crystal  space group  case  theory  result
AgCuAu  #107  -  PET-OMAD-S (machine-learned potential)  bulk modulus 139 GPa
B11 ZrAg  -  -  r²SCAN  density of states within about 0.2 eV of the Fermi level 0.542 states/eV per atom; mean Fermi velocity 5.047 10⁵ m/s
B2CSe  #156  -  PBE  mean electron mass 0.85 electron masses
CSi3  #115  at 6 GPa  Tersoff (force field)  lowest optical phonon at the zone centre (negative if imaginary) 331.2 cm⁻¹
Li2TaNbO6  R3  R3 order with 23% unlike pairs  PBEsol  density 5.475 g/cm³; mean distance to the nearest neighbour 1.868 Å; lattice constant a 5.232 Å; lattice constant c 29.45 Å
ZnSiN2  P3m1  +1.5% biaxial strain in the (0001) plane  PBEsol  lattice constant a 3.089 Å; lattice constant c 5.175 Å; density 4.716 g/cm³; mean distance to the nearest neighbour 1.791 Å; shortest distance from Zn to its first shell of neighbours 1.948 Å; longest distance from Zn to its first shell of neighbours 2.090 Å
W3GeSi5  Cm  -  r²SCAN  energy of formation -0.22 eV per atom
W2MnO6  #1  -  PBE+U  largest spin moment on one atom 4.650 μB